Computed values

Task: estimate the G0W0@r2SCAN (with r2SCAN's spin-orbit coupling added) result for NH4LiZnBr4 in Pna2_1.
Answer: theoretical direct QP gap (G₀W₀+SOC) 6.73 eV and theoretical energy difference between the lowest direct and fundamental quasiparticle gaps (G₀W₀ including spin–orbit coupling) 0.00 eV

Task: estimate the r²SCAN result for CsSc2SbO6 in R-3.
Answer: calculated density 3.96 g/cm3, signed distance to the hull of all other phases (positive above) 33 meV atom⁻¹ and cohesive energy (E_coh) 5.58 eV/atom

Q: What does r²SCAN give for Mg3AlHf12C4N12 in Im-3m?
A: The spectral bandwidth of optical hyperbolicity is 0.00 eV, the chroma √(a*² + b*²) is 30, the CIE L* is 47, the red–green coordinate a* is 29, the CIE 1976 colour parameter b* is 3 and the lowest principal plasma energy is 5.04 eV.

Task: estimate the r2SCAN+rVV10 result for BaCdGeS4 in Fdd2.
Answer: hydrostatic piezoelectric strain constant 2.7 pC/N, algebraically smallest principal piezoelectric strain constant under a polar-axis field -1.3 pC/N, maximum shear piezoelectric coefficient 10.4 pC/N and maximum thickness-shear electromechanical coupling coefficient k² 2.4 %

Task: estimate the r²SCAN result for the (100) surface of Ge2AsO6 in P4_2/mnm (remark: perhaps lowered by a distortion).
Answer: surface energy γ 0.5 J m⁻²

Task: estimate the GGA-PBEsol result for Zr2Rh2GeTe in P-4m2.
Answer: modulus of rigidity 64 GPa and Young's modulus 170 GPa

Q: What does phonons at Γ and the response to a field (r2SCAN+rVV10) give for Sb2Te3 in Pnma (temperature: 600, bands: hse06, carriers: electrons, doping: 19)?
A: The AMSET input static dielectric constant ε0 is 64.2 and the effective energy of the polar optical phonons is 14 meV.

Q: What does r²SCAN give for NbP in I41md?
A: The modulus of rigidity is 117 GPa and the Young's modulus is 292 GPa.

Q: What does r2SCAN, Reuss's bound at 300 K give for PON in I41/a?
A: The BR (300 K, r2SCAN) is 17.0 GPa.
Experiment gives PON (cristobalite-type, I-42d) a bulk modulus of 80 GPa (298 K, rough Birch-Murnaghan fit to all P-V data, including above the 12-20 GPa transition, synchrotron X-ray diffraction compression).

Task: estimate the r²SCAN result for Cr2NbN3 in P63/mmc.
Answer: theoretical bandgap 0.0 eV

Task: estimate the r²SCAN result for Sc3B4S in P-6m2.
Answer: modulus of rigidity 155 GPa and Young's modulus 356 GPa

Q: What does r²SCAN give for the (01-11) surface of Pt-Ga compound Pt2Ga3 in P-3m1?
A: The workfunction is 4.5 eV.

Q: What does r²SCAN give for the (0001) surface of D019 Ti3Al?
A: The surface energy γ is 2.2 J m⁻².

Task: estimate the r2SCAN+U result for ordered W0.5Mo0.5O3 in P-1.
Answer: ε_inf 5.39, min. optical phonon freq. (Γ point) 65 cm-1, highest zone-centre vibrational frequency including the LO shift 1047 cm-1, lowest polar transverse optical phonon frequency ωTO 133 cm-1 and zero-frequency birefringence 4.00

Q: What does r²SCAN give for the (102) surface of VSi2 in F222?
A: The surface energy γ is 2.1 J m⁻².

Task: estimate the r²SCAN result for strontium aluminum silicide (SrAl3Si) in I4mm.
Answer: modulus of rigidity 34 GPa and Young's modulus 87 GPa